Calculated properties

Calculations on Cs4Te5Se (Cm) with PW91 (remark: doubtful: it includes the strain energy of another functional's geometry) yield a mixing energy relative to Cs₂Te₃ and Cs₂Se₃ in the Cc structure of 19.84 meV/atom.